First-principles data

first intermediate in the aqueous cleavage of the Si-Si bond of Si(SiH3)(OH)2-SiH3 (a cluster model of silicon) by F⁻, 3 further explicit waters, etchant at 1 mol/L, associative path; at this point: adduct by B3LYP-D4/C-PCM => Si-Si distance (bond to the leaving group) 2.359 Å, Si-F distance (new bond) 1.810 Å, angle between the new bond and the bond to the leaving group 86 degrees
first transition state in the aqueous cleavage of the Si-Si bond of Si(SiH3)2(OH)-SiH3 (a cluster model of silicon) by water, 3 further explicit waters, in pure water, associative path; at this point: Si-O forms and 2 H transfers by B3LYP-D4/C-PCM => Si-Si distance (bond to the leaving group) 2.578 Å, magnitude of the imaginary frequency 403 cm-1, Si-O distance (forming bond) 1.808 Å, angle between the forming bond and the bond to the leaving group 174 degrees
first intermediate in the aqueous cleavage of the Si-Si bond of SiHF2-SiH3 (a cluster model of silicon) by F⁻, 3 further explicit waters, etchant at 1 mol/L, associative path; at this point: adduct by B3LYP-D4/C-PCM => Si-Si distance (bond to the leaving group) 2.355 Å
first transition state in the aqueous cleavage of the Si-Si bond of SiH2-Si on an edge of a ten-atom cage cut from silicon and capped with H, as on a (100) face (a cluster model of silicon) by OH⁻, 3 further explicit waters, etchant at 1 mol/L, associative path; at this point: Si-O forms by B3LYP-D4/C-PCM => Si-Si distance (bond to the leaving group) 2.340 Å, magnitude of the imaginary frequency 120 cm-1, Si-O distance (forming bond) 2.359 Å, angle between the forming bond and the bond to the leaving group 87 degrees
intermediate in the aqueous oxidation of the Si-Si bond of Si(SiH3)2(OH)-SiH3 (a cluster model of silicon) by ClO⁻, 3 further explicit waters, etchant at 1 mol/L, multistep oxidation; at this point: with the bond whole by B3LYP-D4/C-PCM => Si-Si distance (bond to the leaving group) 2.351 Å
intermediate in the aqueous oxidation of the Si-Si bond of Si(OH)3-SiH3 (a cluster model of silicon) by H2O2 with H3O⁺, 3 further explicit waters, etchant at 1 mol/L, its parts already together, multistep oxidation; at this point: adduct by B3LYP-D4/C-PCM => Si-Si distance (bond to the leaving group) 2.349 Å
gas-phase oxidative-addition TS for Ir(CH2CHCH2)(CO)3 + Si2H6 → Ir(CH2CHCH2)(SiH3)2(CO)3, on the S = 0 spin surface by ωB97X-D3(BJ) => Si-Si distance (breaking bond) 2.38 Å, Si-Si Mayer bond order (breaking bond) 0.90, Ir-Si distance (shorter forming bond) 2.87 Å, Ir-Si Mayer bond order (shorter forming bond) 0.18, Ir-Si distance (longer forming bond) 2.94 Å, Ir-Si Mayer bond order (longer forming bond) 0.15
second transition state in the aqueous cleavage of the Si-Si bond of Si(SiH3)(OH)2-SiH3 (a cluster model of silicon) by NH3, 3 further explicit waters, etchant at 1 mol/L, associative path; at this point: Si-Si breaks by B3LYP-D4/C-PCM => Si-Si distance (bond to the leaving group) 3.453 Å, magnitude of the imaginary frequency 77 cm-1